Computed values

According to r2SCAN on PBEsol geometries, substitutional Ag on the Ir site at the 1/2⟨110⟩ edge dislocation in cubic Ir (Fm-3m) (b = 1/2⟨110⟩, line direction ⟨112⟩, slip plane (111), defect spacing of 9.4 Å along the line) (remark: this method missed its lab check in other metals) has a segregation energy to the dislocation, sign chosen so that positive means attraction of 1.00 eV.
At the r2SCAN+rVV10 level, one Ti atom on substrate-free graphene with a V6 hole (one C6 ring removed) and one H attached to each of its 6 rim atoms (adsorption site, 72-atom periodic sheet) shows a vacuum level on the atom's side minus Fermi level of 3.47 eV.
According to rev-vdW-DF2, an ordered monolayer of the thiol C11H24OS (R-SH → RS* + ½ H2, R = 11-hydroxyundecyl) on (0001) face of bare ruthenium (1-molecule cell, 3.97 molecules/nm²) (remark: not checked against measurements) has a monolayer formation energy per molecule from the uncoated substrate and the vapor (negative values favorable) of -3.11 eV, a ΔE_rxn per unit area (vs uncoated surface + gas, negative if exothermic) of -12.3 eV/nm² and a work function of the surface without the monolayer of 5.34 eV.
At the B2GP-PLYP-D3(BJ)//ωB97X-D3(BJ) level, the ionizing electron–YCl3(AsH3) collision in the gas phase that yields the YCl3 cation, a neutral AsH3 fragment and 2 free electrons (remark: not checked against measurements) shows a 0 K thermochemical threshold energy of 11.48 eV.
At the rev-vdW-DF2 level, the band of the twist of CH2 bonded to C and Si (mixed with the rock of CH3 bonded to C; the higher in wavenumber of 2 such; one mode per cell) at the reacting site after the step N-H* + Si(nPr)Cl3 → N-Si(nPr)Cl2* + HCl on β-Si3N4(0001) with 6.0 NH2 and 6.0 NH per nm² (1.5 nm² cell) (remark: not checked against measurements; the product may have lower forms) shows a per-cell infrared absorption intensity for light polarized normal to the surface of 1.2 km/mol.
At the r2SCAN+rVV10 level, one In atom on free-standing monolayer 1H-MoSe2 with one Se vacancy in the upper face (where it lands from below) (remark: this method missed its lab check) shows a vertical displacement from the sheet midplane, upward positive of -3.84 Å.
At the HSE06 on r2SCAN geometries level, Ti on Si's site at the C core of the basal 90° Shockley partial in SiC (P63mc) (4H polytype, Burgers vector 1/3⟨1-100⟩, line along ⟨11-20⟩, glide plane (0001), core structure: glide set, with the single-period reconstruction, one defect per 12.3 Å of line) (remark: the same calculation in r2SCAN missed its lab check in Si) shows a binding energy to the dislocation in charge state 0 (positive = attractive) of 1.11 eV.
According to HSE06 on r2SCAN geometries, an O atom (neighbours Ga at 1.88 Å (which has 3 O), Ga at 1.91 Å (4 O), Zn at 2.10 Å (5 O), In at 2.33 Å (5 O); 2.9 Å from the defect) at an O vacancy (charge +1; the missing O was bonded to 1 Ga and 2 Zn; nearest metals Ga at 1.8 Å, Zn at 2.0 Å, Zn at 2.2 Å, In at 2.9 Å and Ga at 3.4 Å) in amorphous multicomponent oxide with In, Ga and Zn cations in a mole ratio of 5:1:3 (remark: not checked against measurements; a learned potential made the glass; this form is never the stable one in HSE06) has a Fermi contact coupling A_iso of ¹⁷O of -34.2 MHz, a smallest-magnitude principal value of the ¹⁷O hyperfine tensor of -26.5 MHz, an intermediate-magnitude ¹⁷O A-tensor principal component of -26.8 MHz and a ¹⁷O hyperfine tensor eigenvalue of greatest magnitude of -49.2 MHz.